Simulation summary

The reaction Cl* + Hf(NEtMe)4 → NEtMe* + HfCl(NEtMe)3 (Hf(NEtMe)4 = tetrakis(ethylmethylamido)hafnium) on chlorinated monoclinic HfO2(-111) surface with 2.3 terminal and 6.9 bridging Cl atoms per nm² (surface cell area 1.31 nm², p = 10 Pa) was studied in transition-state theory on optB88-vdW//r2SCAN+rVV10 (remark: r2SCAN+rVV10 missed its lab check on sticking probabilities; includes the strain of a crowded layer), where its log₁₀ of the net reaction rate per surface site (s⁻¹) at 150 °C, side reactions ignored equals -12.4, its log₁₀ of the net reaction rate per surface site (s⁻¹) at 250 °C, side reactions ignored equals -11.1, its log₁₀ of the net reaction rate per surface site (s⁻¹) at 350 °C, side reactions ignored equals -10.3 and its log₁₀ of the net reaction rate per surface site (s⁻¹) at 450 °C, side reactions ignored equals -9.6.